θ-Al2O3 [C2/m], Hf on Al's site next to a vacancy of O, charge 0, spin 1/2, on the Al site with 6 O at a mean 1.93 Å and the O site with 3 Al at a mean 1.79 Å, about Cs symmetry, nucleus: Al with 3 O at 1.78 to 1.83 Å, 2.86 Å from the atom with the most spin, mean of 2 alike by DD-PBE0 on HSE06 geometries -> ²⁷Al nuclear quadrupole coupling constant (NQCC) 5.93 MHz, integrated spin magnetization in the atom's Voronoi volume 0.132 electrons
w-aluminum nitride, O(N)–Zn(Al) center, charge +1, spin 1/2, about Cs symmetry, nucleus: Al with 4 N at 1.87 to 1.91 Å, 1.91 Å from the atom with the most spin, mean of 2 alike by HSE06 -> ²⁷Al nuclear quadrupole coupling constant (NQCC) 4.61 MHz, ηQ 0.49, integrated spin magnetization in the atom's Voronoi volume -0.004 electrons, local s-channel spin population (PAW-sphere projection) -0.002 electrons, spin-up minus spin-down p occupation in the atom's PAW sphere -0.004 electrons, integrated d spin density inside the atomic PAW sphere 0.003 electrons